polar Pca2₁ phase of ZrO$_{2}$ with 6.25 cat.% Mg and 6.25 cat.% W, stress-free, Zr$_{28}$Mg$_{2}$W$_{2}$O$_{64}$ SQS supercell, one configuration | r²SCAN (remark: not checked against measurements) | bulk modulus (Voigt–Reuss–Hill average) 175 GPa | Hill average of the shear modulus, μ$_{H}$ 95 GPa
tetragonal Hf$_{0.5}$Zr$_{0.5}$O$_{2}$:Mg,W (P42/nmc, 6.25% Mg and 6.25% W relative to all cations), stress-free, Hf$_{14}$Zr$_{14}$Mg$_{2}$W$_{2}$O$_{64}$ SQS supercell, one configuration | r2SCAN+rVV10 (remark: not checked against measurements; the tetragonal cell is distorted, and is tetragonal only on average) | bulk modulus (Voigt–Reuss–Hill average) 174 GPa | Hill average of the shear modulus, μ$_{H}$ 51 GPa
polar Pca2₁ phase of Hf$_{0.5}$Zr$_{0.5}$O$_{2}$ with 9.38 cat.% Al and 9.38 cat.% V, stress-free, Hf$_{13}$Zr$_{13}$Al$_{3}$V$_{3}$O$_{64}$ SQS supercell, one configuration | GGA-PBEsol (remark: not checked against measurements) | bulk modulus (Voigt–Reuss–Hill average) 158 GPa | Hill average of the shear modulus, μ$_{H}$ 73 GPa
orthorhombic ZrO$_{2}$ (Pca21, No. 29) with 6.25% of its cations replaced by Al, one (001) cation plane being filled before the adjacent one is started, and 1.56% of its O sites left vacant to balance the charge, Zr$_{30}$Al$_{2}$O$_{63}$ supercell, zero stress | DFT-LDA (remark: not checked against measurements) | bulk modulus (Voigt–Reuss–Hill average) 213 GPa | Hill average of the shear modulus, μ$_{H}$ 100 GPa
La-doped polar orthorhombic Hf$_{0.25}$Zr$_{0.75}$O$_{2}$ (Pca2₁) with La on 6.25% of cation sites and charge-compensating vacancies on 1.56% of O sites, stress-free, Zr$_{23}$Hf$_{7}$La$_{2}$O$_{63}$ SQS supercell, one configuration | r²SCAN (remark: not checked against measurements) | bulk modulus (Voigt–Reuss–Hill average) 192 GPa | Hill average of the shear modulus, μ$_{H}$ 96 GPa
lanthanum-doped tetragonal Hf$_{0.25}$Zr$_{0.75}$O$_{2}$ (space group P42/nmc) with La on 12.5% of its cation sites and compensating vacancies on 3.12% of its O sites, stress-free, Zr$_{21}$Hf$_{7}$La$_{4}$O$_{62}$ SQS supercell, one configuration | r2SCAN+rVV10 (remark: not checked against measurements; the tetragonal cell is distorted, and is tetragonal only on average) | bulk modulus (Voigt–Reuss–Hill average) 203 GPa | Hill average of the shear modulus, μ$_{H}$ 65 GPa
polar orthorhombic (Pca21) HfO2 with Al on 6.25% of the cation sites and W on 3.12% of the cation sites, stress-free, one quasi-random Hf29Al2WO64 cell | GGA-PBEsol (remark: not checked against measurements; uncertain, as one strain is very soft) | bulk modulus (Voigt–Reuss–Hill average) 197 GPa | Hill average of the shear modulus, μ$_{H}$ 103 GPa
polar Pca2₁ Hf$_{0.5}$Zr$_{0.5}$O$_{2}$ with cation-site La and anion-site H fractions of 6.25% and 3.12% respectively, stress-free, Hf$_{15}$Zr$_{15}$La$_{2}$O$_{62}$H$_{2}$ SQS supercell, one configuration | r2SCAN+rVV10 (remark: not checked against measurements) | bulk modulus (Voigt–Reuss–Hill average) 206 GPa | Hill average of the shear modulus, μ$_{H}$ 106 GPa
tetragonal (P42/nmc) Hf0.5Zr0.5O2 with Ga on 9.38% of the cation sites and P on 9.38% of the cation sites, stress-free, one quasi-random Hf13Zr13Ga3P3O64 cell | r2SCAN+rVV10 (remark: not checked against measurements; the tetragonal cell is distorted, and is tetragonal only on average) | bulk modulus (Voigt–Reuss–Hill average) 198 GPa | Hill average of the shear modulus, μ$_{H}$ 64 GPa
monoclinic (P21/c) Hf0.25Zr0.75O2 with Mg on 3.12% of the cation sites and compensating vacancies on 1.56% of the O sites, stress-free, one quasi-random Zr24Hf7MgO63 cell | r2SCAN+rVV10 (remark: not checked against measurements) | bulk modulus (Voigt–Reuss–Hill average) 181 GPa | Hill average of the shear modulus, μ$_{H}$ 92 GPa
tetragonal (P42/nmc) HfO2 with La on 12.5% of the cation sites and compensating vacancies on 3.12% of the O sites, with the dopants filling adjacent cation planes in turn, normal to the polar phase's b axis, stress-free, Hf28La4O62 cell | r2SCAN+rVV10 (remark: not checked against measurements; the tetragonal cell is distorted, and is tetragonal only on average) | bulk modulus (Voigt–Reuss–Hill average) 212 GPa | Hill average of the shear modulus, μ$_{H}$ 78 GPa
polar Pca2₁ phase of HfO$_{2}$ with 3.12 cat.% Mg and 6.25 cat.% Ta, stress-free, Hf$_{29}$Ta$_{2}$MgO$_{64}$ SQS supercell, one configuration | DFT-LDA (remark: not checked against measurements) | bulk modulus (Voigt–Reuss–Hill average) 232 GPa | Hill average of the shear modulus, μ$_{H}$ 118 GPa
polar orthorhombic (Pca21) Hf0.25Zr0.75O2 with Ga on 12.5% of the cation sites and compensating vacancies on 3.12% of the O sites, stress-free, one quasi-random Zr21Hf7Ga4O62 cell | DFT-LDA (remark: not checked against measurements; the polar phase is strongly distorted; uncertain, as one strain is very soft) | bulk modulus (Voigt–Reuss–Hill average) 194 GPa | Hill average of the shear modulus, μ$_{H}$ 68 GPa
polar orthorhombic (Pca21) Hf0.5Zr0.5O2 with Tm on 6.25% of the cation sites and compensating vacancies on 1.56% of the O sites, stress-free, one quasi-random Hf15Zr15Tm2O63 cell | GGA-PBEsol (remark: not checked against measurements) | bulk modulus (Voigt–Reuss–Hill average) 209 GPa | Hill average of the shear modulus, μ$_{H}$ 100 GPa
polar orthorhombic (Pca21) HfO2 with La on 12.5% of the cation sites, Si on 6.25% of the cation sites and compensating vacancies on 3.12% of the O sites, stress-free, one quasi-random Hf26La4Si2O62 cell | GGA-PBEsol (remark: not checked against measurements) | bulk modulus (Voigt–Reuss–Hill average) 182 GPa | Hill average of the shear modulus, μ$_{H}$ 65 GPa
Tm-doped polar orthorhombic ZrO$_{2}$ (Pca2₁) with Tm on 6.25% of cation sites and charge-compensating vacancies on 1.56% of O sites, stress-free, Zr$_{30}$Tm$_{2}$O$_{63}$ SQS supercell, one configuration | r²SCAN (remark: not checked against measurements) | bulk modulus (Voigt–Reuss–Hill average) 202 GPa | Hill average of the shear modulus, μ$_{H}$ 98 GPa
Y-doped polar orthorhombic Hf$_{0.75}$Zr$_{0.25}$O$_{2}$ (Pca2₁) with Y on 12.5% of cation sites and charge-compensating vacancies on 3.12% of O sites, stress-free, Hf$_{21}$Zr$_{7}$Y$_{4}$O$_{62}$ SQS supercell, one configuration | r2SCAN+rVV10 (remark: not checked against measurements) | bulk modulus (Voigt–Reuss–Hill average) 212 GPa | Hill average of the shear modulus, μ$_{H}$ 93 GPa
polar orthorhombic (Pca21) HfO2 with La on 12.5% of the cation sites and Mo on 6.25% of the cation sites, stress-free, one quasi-random Hf26La4Mo2O64 cell | HSE (remark: not checked against measurements; uncertain, as one strain is very soft) | bulk modulus (Voigt–Reuss–Hill average) 82 GPa | Hill average of the shear modulus, μ$_{H}$ 57 GPa
polar Pca2₁ phase of HfO$_{2}$ with 6.25 cat.% La and 6.25 cat.% V, stress-free, Hf$_{28}$La$_{2}$V$_{2}$O$_{64}$ SQS supercell, one configuration | HSE (remark: not checked against measurements; uncertain, as one strain is very soft) | bulk modulus (Voigt–Reuss–Hill average) 172 GPa | Hill average of the shear modulus, μ$_{H}$ 75 GPa
europium-doped tetragonal HfO$_{2}$ (space group P42/nmc) with Eu on 18.8% of its cation sites and compensating vacancies on 4.69% of its O sites, stress-free, Hf$_{26}$Eu$_{6}$O$_{61}$ SQS supercell, one configuration | r2SCAN+rVV10 (remark: not checked against measurements; the tetragonal cell is distorted, and is tetragonal only on average; the atoms moved further after the cell was relaxed, which leaves some stress; nearer to cubic than to tetragonal) | bulk modulus (Voigt–Reuss–Hill average) 209 GPa | Hill average of the shear modulus, μ$_{H}$ 88 GPa
polar orthorhombic (Pca21) ZrO$_{2}$ with 12.5% Ce on the cation sites, the dopants filling adjacent cation planes in turn, normal to the a axis, Zr$_{28}$Ce$_{4}$O$_{64}$ supercell, zero stress | HSE (remark: not checked against measurements) | bulk modulus (Voigt–Reuss–Hill average) 201 GPa | Hill average of the shear modulus, μ$_{H}$ 100 GPa
t-HfO$_{2}$ (space group P42/nmc) co-doped with 6.25% Y and 3.12% Ce on cation sites plus 1.56% compensating V_O per O site, stress-free, Hf$_{29}$Y$_{2}$CeO$_{63}$ SQS supercell, one configuration | r2SCAN+rVV10 (remark: not checked against measurements; the tetragonal cell is distorted, and is tetragonal only on average) | bulk modulus (Voigt–Reuss–Hill average) 165 GPa | Hill average of the shear modulus, μ$_{H}$ 59 GPa